Calculated properties

aqueous [Fe(C3H2O4)3]³⁻ ion, octahedral, sextet, ligand bound by 6 carboxyl O; ligand, in any protonation state: malonate / B3LYP-D4/C-PCM with no outer waters / highest harmonic wavenumber: 3160 cm-1